Compound & Space group & Method & CBM effective mass [m_0] \\
\hline
RbSbTe$_{2}$ & R3m, #160 & PBEsol & 0.14 \\